Task: estimate the r²SCAN result for EuGaAl$_3$ in I4mm, No. 107.
Answer: net magnetic moment μ 1.4 μB/atom

Task: estimate the r²SCAN result for MgInCr$_4$Se$_8$ in F$\bar{4}$3m, No. 216.
Answer: net magnetic moment μ 0.9 μB/atom